| Crystal | Space group | System | Functional | Remark | Result |
|---|---|---|---|---|---|
| cubic AlP(110) on top of tetragonal SrCu2O2(100) | - | - | r2SCAN+rVV10 | - | work of separation (WoS) 1.24 J m⁻²; minimum atom–atom distance between film and substrate 1.77 angstrom; interface dipole potential step ΔV 1.96 eV |
| PbFI on MoO3 | - | - | r2SCAN+rVV10 with HSE06 band edges | unreliable, as it has next to no gap | conduction band discontinuity ΔEc (positive if higher in PbFI) 2.06 eV |
| CaY3Si8 | P-4m2 | - | r²SCAN | - | mass density 3.74 g/cm^3; signed distance to the hull of all other phases (positive above) 66 meV/atom; cohesive energy Ec 4.84 eV atom⁻¹; N(EF) 0.35 per eV per atom |
| K2BaCaNb2O8 | P-3m1 | (11-20) surface | r²SCAN | - | E_surf 0.67 J m⁻² |